Calculated properties

B2PSb [I-42d] / GGA-PBEsol / K0: 135 GPa
Mo2YSi2C [P4/mmm] / SevenNet-l3i5 (machine-learned potential) / K0: 186 GPa
Sr3CdS4 [Pm-3m] / SevenNet-l3i5+D3(BJ) (machine-learned potential) / K0: 56 GPa
AlNi2Co [R-3m] / GGA-PBEsol / K0: 188 GPa
Ba2SnO4 [Pbam] / SevenNet-l3i5 (machine-learned potential) / K0: 93 GPa
Al6Mg2CaC6 [P-31m] / PET-MAD-S 1.6 (machine-learned potential) / K0: 131 GPa
Cd2Ge2PSbAs2 [C2] / SevenNet-l3i5 (machine-learned potential) / K0: 49 GPa
RbInF2Cl2 [P4/mmm] / PET-MAD-S 1.6 (machine-learned potential) / K0: 45 GPa
CaScAg2Pb2 [P-3m1] / GGA-PBEsol / K0: 54 GPa
HfP2O6F2 [P-3m1] / SevenNet-l3i5+D3(BJ) (machine-learned potential) / K0: 37 GPa
NaAsCO [R-3] / SevenNet-0 (machine-learned potential) / K0: 20 GPa
Zr4SeS [C2/m] / GGA-PBEsol / K0: 122 GPa
Y3Sb2Te [P-3m1] / SevenNet-0 (machine-learned potential) / K0: 59 GPa
Zn2STe [P3m1] / PET-OMAD-S (machine-learned potential) / K0: 59 GPa
CuLi2SbS4 [I-4] / GGA-PBEsol / K0: 41 GPa
Sn2GeSi5 [P-42m] / GGA-PBEsol / K0: 72 GPa